Simulation summary

At the HISS level, the (100) surface of LaPdAgSn2 in P4/nmm (9.1 Å film) shows a calculated band gap of 0.00 eV.
According to HSE06, Hf<sub>3</sub>Ti<sub>3</sub>Si<sub>4</sub> in #38 has a calculated band gap of 0.00 eV.